First-principles data

formula; case; method; result
MoCl₃I···SiH₂ClI product complex formed by gas-phase ligand exchange between MoCl₄ and SiH₂I₂; multiplicity = 3; ωB97X-D3(BJ); "r_Mo–Cl (bond cleaved in the reaction) 2.72 Å; Mayer bond index of the Mo-Cl bond that the reaction cleaves 0.34; r_Si–I (bond cleaved in the reaction) 3.81 Å; Mayer bond index of the Si-I bond that the reaction cleaves 0.00; d(Mo–I) for the bond formed by the reaction 2.56 Å; Mayer bond order (MBO) of the Mo–I bond created during the reaction 1.19"
gaseous MoCl6; name: molybdenum hexachloride; ωB97X-D3(BJ); "distance between the central Mo atom and a coordinating Cl atom 2.264 Å; smallest Cl–Mo–Cl bond angle 90 °; max. bond angle Cl-Mo-Cl 180 °"
MoCl₅···N₂H₄ precursor complex on the gas-phase protolysis pathway to Mo(NH₂NH)Cl₄ + HCl; spin doublet; ωB97X-D3(BJ); "r_Mo–Cl (bond cleaved in the reaction) 2.29 Å; Mayer bond index of the Mo-Cl bond that the reaction cleaves 1.07; r_H–N (bond cleaved in the reaction) 1.02 Å; Mayer bond index of the H-N bond that the reaction cleaves 0.98; d(Mo–N) for the bond formed by the reaction 2.30 Å; Mayer bond order (MBO) of the Mo–N bond created during the reaction 0.56"
the product complex of the gas-phase abstraction MoO2Cl2 + CH3 → MoO2Cl + CH3Cl; doublet; ωB97X-D3(BJ); "r_Mo–Cl (bond cleaved in the reaction) 2.47 Å; Mayer bond index of the Mo-Cl bond that the reaction cleaves 0.47; d(C–Cl) for the bond formed by the reaction 1.80 Å; Mayer bond order (MBO) of the C–Cl bond created during the reaction 0.89"
gas-phase reaction MoOCl4 + B(OH)(OSiH3)2 → MoO(OB(OSiH3)2)Cl3 + HCl; "second reactant: a molecular model of boron's hydroxyl; surface modeled: silica"; ωB97X-D3(BJ); "r(Mo–Cl) of the reacting bond in the first reactant 2.27 Å; Mo-Cl Mayer BO (reacting bond, reactant 1) 1.09; Hirshfeld charge of Mo in the first reactant 0.82 e; second reactant's reacting H–O bond length 0.96 Å; H-O Mayer BO (reacting bond, reactant 2) 0.91"
the gas-phase ligand exchange MoOF4 + Al(CH3)2Cl → MoOClF3 + Al(CH3)2F; -; ωB97X-D3(BJ); "length of the newly formed Mo–Cl bond in the first product 2.26 Å; Mayer bond order between the newly bonded Mo and Cl atoms in the first product 1.08; Hirshfeld charge q(Mo) in the first product 1.05 e; r_Al–F (new bond in product 2) 1.67 Å; Mayer's bond order for the new aluminum-fluorine bond in the second-listed product 1.06; Hirshfeld charge of the aluminum atom in the second product 0.65 e"
gas-phase protolysis MoCp(CO)2(NO) + HCl → MoCl(CO)2(NO) + CpH; -; ωB97X-D3(BJ); "length of the newly formed Mo–Cl bond in the first product 2.31 Å; Mayer bond order between the newly bonded Mo and Cl atoms in the first product 0.88; Hirshfeld charge q(Mo) in the first product 0.47 e; r_H–C (new bond in product 2) 1.11 Å; Mayer's bond order for the new hydrogen-carbon bond in the second-listed product 0.92"
the transition state of the gas-phase reaction MoCl5 + Si(OH)(CH3)(OSiH3)2 → Mo(OSi(CH3)(OSiH3)2)Cl4 + HCl; "doublet path; second reactant: a molecular model of a silanol beside a methyl; surface modeled: a low-k organosilicate"; ωB97X-D3(BJ); "r(Mo–Cl) for the bond being broken 2.62 Å; Mayer bond index of the breaking Mo···Cl bond 0.58; r(H–O) for the bond being broken 1.28 Å; Mayer bond index of the breaking H···O bond 0.31; forming Mo–O bond length 1.95 Å; MBO of the forming Mo–O bond 0.69"
the gas-phase reaction MoCl5 + SiH(OSiH3)3 → Mo(Si(OSiH3)3)Cl4 + HCl; "second reactant: a molecular model of a hydride; surface modeled: silica"; ωB97X-D3(BJ); "r(Mo–Cl) of the reacting bond in the first reactant 2.28 Å; Mo-Cl Mayer BO (reacting bond, reactant 1) 1.13; Hirshfeld charge of Mo in the first reactant 0.65 e; second reactant's reacting H–Si bond length 1.47 Å; H-Si Mayer BO (reacting bond, reactant 2) 0.97"
saddle point for the gas-phase MoCl₅ + SiH₂Cl₂ → Mo(SiHCl₂)Cl₄ + HCl silylation reaction; doublet PES; ωB97X-V; "r(Mo–Cl) for the bond being broken 2.63 Å; Mayer bond index of the breaking Mo···Cl bond 0.63; r(H–Si) for the bond being broken 1.76 Å; Mayer bond index of the breaking H···Si bond 0.26; forming Mo–Si bond length 2.85 Å; MBO of the forming Mo–Si bond 0.56"
reactant-side complex on the gas-phase pathway from MoCl₅ + cyclo[OSiH₂OSiH₂] to Mo(OSiH₂OSiH₂Cl)Cl₄; "doublet; second reactant: a molecular model of a siloxane ring of two Si; surface modeled: silica"; ωB97X-D3(BJ); "r_Mo–Cl (bond cleaved in the reaction) 2.31 Å; Mayer bond index of the Mo-Cl bond that the reaction cleaves 1.03; r_Si–O (bond cleaved in the reaction) 1.71 Å; Mayer bond index of the Si-O bond that the reaction cleaves 0.81; d(Mo–O) for the bond formed by the reaction 2.15 Å; Mayer bond order (MBO) of the Mo–O bond created during the reaction 0.29"
entrance-channel complex for gas-phase MoOCl₄ + Si(NH₂)(OSiH₃)₃ → MoO(NHSi(OSiH₃)₃)Cl₃ + HCl; "singlet; second reactant: a molecular model of an amino group on oxide; surface modeled: silicon oxynitride"; ωB97X-D3(BJ); "r_Mo–Cl (bond cleaved in the reaction) 2.29 Å; Mayer bond index of the Mo-Cl bond that the reaction cleaves 1.09; r_H–N (bond cleaved in the reaction) 1.02 Å; Mayer bond index of the H-N bond that the reaction cleaves 0.91; d(Mo–N) for the bond formed by the reaction 2.44 Å; Mayer bond order (MBO) of the Mo–N bond created during the reaction 0.36"